## TaW4Mo5 (P4/mmm, no. 123)
HSE06 results
remark: doubtful: it includes the strain energy of another functional's geometry
formation enthalpy: -0.07 eV/atom